{"formula": "wurtzite GaN", "sg": "P63mc", "case": "Mn on Ga's site next to a vacancy of Ga, charge +1, spin 2, about C1 symmetry, nucleus: Ga with 4 N at 1.92 to 1.95 Å, 5.57 Å from the atom with the most spin", "xc": "HSE", "remark": "a state with opposed spins is lower; the ground state is unsure; the isotropic part lacks core polarization", "⁶⁹Ga isotropic hyperfine coupling [MHz]": -24.9, "Ga-69 dipolar hyperfine constant A_dip (A∥ = A_iso + 2A_dip) [MHz]": -0.18}